Formula	Space group	Theory	Remark	Energy relative to the composition-weighted average of Sn$_{2}$GeSi and Sn$_{2}$GePb in their P3m1 forms [meV/atom]
Sn4Ge2PbSi	Pm	r2SCAN+rVV10	doubtful: it includes the strain energy of another functional's geometry	-6.022